crystal; system; method; remark; segregation energy from the film center, negative if favorable [eV per Nd]
unsupported (1̄11) nanosheet comprising 6 cationic layers of m-Hf₀.₅Zr₀.₅O₂ (P21/c); Hf and Zr in alternate planes, bare, doped with 2 Nd for Hf and 1 O vacancy per 44 Å² cell, dopants in the second cation layer; PBEsol on r2SCAN+rVV10 geometries; "the same calculation in r2SCAN+rVV10 missed its lab check; includes a move of the O vacancy to the surface"; -0.447